First-principles data

VTe₂ (P6₃mc, hexagonal), at 2 GPa by r2SCAN+rVV10 -> near-Fermi-level density of states (DOS, window half-width ≈ 0.2 eV) 0.692 states/eV per atom, spin polarisation of the electronic states near the Fermi level 75.32 %
Zn2SSe (R3m), at 1.5 GPa by PBEsol -> directionally averaged hole effective mass (harmonic mean) 0.283 m_e